Computed values

Crystal & Space group & Functional & Shear modulus (Hill average) [GPa] & Young's modulus (Hill average) [GPa] & Elastic constant C11 [GPa] & Elastic constant C12 [GPa] & Elastic constant C13 [GPa] & Elastic constant C33 [GPa] \\
\hline
rhombohedral ZrNb₃WC₅ & R3m & PET-MAD-S 1.6 (machine-learned potential) & 158.4 & 399.9 & 486.0 & 176.2 & 189.7 & 439.1 \\